TiSSe, substitutional Te impurity at the S site in a sheet, 1 in 12
functional: PET-OMAD-S (machine-learned potential)
ΔE_sub: 1.0 eV